DFT results

r²SCAN+rVV10 gives a 2-atom Co cluster on Si(100)-(2×1), with one OH and one H on each dimer, and every OH on the same side of the row (lowest form found, including any reaction with the surface) (remark: this method missed its lab check; an atom lies within the surface; it reacts with the surface, and a lower structure may well be missing) a cluster binding energy per atom vs. separated adatoms on the surface (positive = bound) of -0.27 eV and an E_bind per atom, free-atom reference (positive = stable) of 3.45 eV.

RPBE predicts that Mn_2 cluster adsorbed on Pt(111) (minimum-energy configuration found, non-reacted with the surface) (remark: the same calculation in r2SCAN+rVV10 missed its lab check) has a cluster binding energy per atom vs. separated adatoms on the surface (positive = bound) of -0.07 eV, a detachment energy of one atom to an isolated adatom of -0.14 eV and an E_bind per atom, free-atom reference (positive = stable) of 3.46 eV.

PBEsol gives a 6-atom Nb cluster on β-Si3N4(10-10) with 4.5 NH2 and 4.5 NH per nm² (minimum-energy configuration found, non-reacted with the surface) (remark: the same calculation in r2SCAN+rVV10 missed its lab check; rests on an intact structure that is metastable against reacting with the surface) a cluster binding energy per atom vs. separated adatoms on the surface (positive = bound) of 3.41 eV, a formation energy per metal atom (reference: bulk metal) of 2.41 eV, a dissociation energy into adsorbed 4-atom and 2-atom clusters of 5.21 eV and a dissociation energy into adsorbed 3-atom and 3-atom clusters of 4.59 eV.

rev-vdW-DF2 predicts that the clean MgO(100) surface with an adsorbed Re_6 cluster (minimum-energy configuration found, non-reacted with the surface) (remark: the same calculation in r2SCAN+rVV10 missed its lab check) has a cluster binding energy per atom vs. separated adatoms on the surface (positive = bound) of 4.10 eV, a detachment energy of one atom to an isolated adatom of 6.59 eV, a formation energy per metal atom (reference: bulk metal) of 3.03 eV, an E_bind per atom, free-atom reference (positive = stable) of 5.05 eV, a dissociation energy into adsorbed 4-atom and 2-atom clusters of 7.30 eV and a dissociation energy into adsorbed 3-atom and 3-atom clusters of 8.43 eV.

PBEsol gives a 3-atom Nb cluster on Ru(0001) covered by a full monolayer of H in fcc hollow sites (minimum-energy configuration found, non-reacted with the surface) (remark: the same calculation in r2SCAN+rVV10 missed its lab check; rests on an intact structure that is metastable against reacting with the surface) a cluster binding energy per atom vs. separated adatoms on the surface (positive = bound) of 0.00 eV, a detachment energy of one atom to an isolated adatom of 0.42 eV and a formation energy per metal atom (reference: bulk metal) of 1.60 eV.

RPBE predicts that a 3-atom Ru cluster on θ-TaN(0001), with a full layer of NH in the places of the next N (lowest form found, unreacted with the surface) (remark: the same calculation in r2SCAN+rVV10 missed its lab check; the intact adatom is only metastable; rests on an intact structure that is metastable against reacting with the surface; an idealized termination) has a cluster binding energy per atom vs. separated adatoms on the surface (positive = bound) of 0.94 eV and a detachment energy of one atom to an isolated adatom of 1.66 eV.

PBEsol predicts that Mo_5 cluster on the hydroxylated (-111) surface of monoclinic HfO2 with 2.3 nm⁻² terminal OH and 2.3 nm⁻² bridging OH (minimum-energy configuration found, non-reacted with the surface) (remark: the same calculation in r2SCAN+rVV10 missed its lab check; the intact adatom is only metastable; rests on an intact structure that is metastable against reacting with the surface; a cluster reacted with the surface in this method; the flat form isn't level) has a cluster binding energy per atom vs. separated adatoms on the surface (positive = bound) of 2.46 eV and a detachment energy of one atom to an isolated adatom of 2.98 eV.

PBEsol predicts that Mn_5 adsorbed on TMS-functionalized α-cristobalite SiO2(101) (2.4 O-TMS and 2.4 OH groups per nm²) (minimum-energy configuration found, non-reacted with the surface) (remark: the same calculation in r2SCAN+rVV10 missed its lab check; an atom lies within the surface; may include a change of the surface itself; includes the cost of raising sunken adatoms to the surface; rests on an intact structure that is metastable against reacting with the surface) has a cluster binding energy per atom vs. separated adatoms on the surface (positive = bound) of 1.43 eV and a detachment energy of one atom to an isolated adatom of 2.57 eV.

r²SCAN+rVV10 gives a 2-atom iridium nucleus on the clean monoclinic ZrO2(-111) surface (minimum-energy configuration found, non-reacted with the surface) (remark: this method missed its lab check; rests on an intact structure that is metastable against reacting with the surface) a cluster binding energy per atom vs. separated adatoms on the surface (positive = bound) of 1.11 eV, a detachment energy of one atom to an isolated adatom of 2.22 eV, a formation energy per metal atom (reference: bulk metal) of 3.36 eV and an E_bind per atom, free-atom reference (positive = stable) of 4.22 eV.

r²SCAN+rVV10 gives a 3-atom gold nucleus on the surface of monolayer MoSe2 (minimum-energy configuration found, non-reacted with the surface) (remark: this method missed its lab check) a cluster binding energy per atom vs. separated adatoms on the surface (positive = bound) of 1.02 eV, a detachment energy of one atom to an isolated adatom of 1.21 eV, a formation energy per metal atom (reference: bulk metal) of 1.76 eV and an E_bind per atom, free-atom reference (positive = stable) of 2.06 eV.

HSE06+D3(BJ)//r²SCAN+rVV10 gives a 2-atom W cluster on Ge(100)-(2×1), with one H on each dimer atom (lowest form found, including any reaction with the surface) (remark: the same calculation in r2SCAN+rVV10 missed its lab check; an atom lies within the surface; includes the cost of raising sunken adatoms to the surface; it reacts with the surface, and a lower structure may well be missing) a cluster binding energy per atom vs. separated adatoms on the surface (positive = bound) of 0.27 eV.

PBEsol gives In_6 on a bare (110)-oriented rutile TiO2 substrate (minimum-energy configuration found, non-reacted with the surface) (remark: the same calculation in r2SCAN+rVV10 missed its lab check; a larger cell may hold a lower, longer shape; depends on the slab's thickness) a cluster binding energy per atom vs. separated adatoms on the surface (positive = bound) of -0.44 eV, a detachment energy of one atom to an isolated adatom of -0.57 eV, an E_bind per atom, free-atom reference (positive = stable) of 2.24 eV, a dissociation energy into adsorbed 4-atom and 2-atom clusters of -0.77 eV and a dissociation energy into adsorbed 3-atom and 3-atom clusters of -0.93 eV.